Simulation summary

[r2SCAN+rVV10] (2×1)-reconstructed Ge(100) surface with each dimer atom capped by a single H, etch step (*Ge)2(*GeH)GeH + HCl(g) → (*Ge)2(*GeH)GeCl + H2(g) (HCl replacing H), 1.28 nm² slab model: product Ge-Cl bond length (new bond) = 2.19 angstrom
[r2SCAN+rVV10] Si0.5Ge0.5(100)-(2×1) with its dimer atoms each bearing one Cl, etch step (*Si)2(*SiCl)GeCl + Cl2(g) → (*Si)2GeCl2 + *SiCl2 (Cl2 breaking the Ge-Si dimer bond), one Ge at the site coordinated before the step to Cl at 2.16 Å and Si at 2.40, 2.41 and 2.46 Å, 1.22 nm² simulation cell (remark: one random arrangement of the alloy): Ge-Cl distance of the newly formed bond in the product = 2.24 angstrom, Si-Cl distance of the newly formed bond in the product = 2.10 angstrom